Simulation summary

At the optB88-vdW//r2SCAN+rVV10 level, the reaction O-H* + GeCl4 → O-GeCl3* + HCl on amorphous HfO2 with 6.7 OH per nm² (1.19 nm² cell) (remark: r2SCAN+rVV10 missed its lab check on barriers; a higher saddle may lie on the way; one patch of a glass that a learned potential made; the saddle may be that of another motion) shows an activation barrier (from the adsorbed state) of 0.53 eV and a transition-state energy (relative to the separated reactants) of -0.66 eV.